Simulation summary

- Na4BaSrCd2Sb4 [Pm]: GGA-PBEsol average bond length from Sr to its 16 closest atoms 3.747 Å, average bond length from Ba to its 16 closest atoms 3.773 Å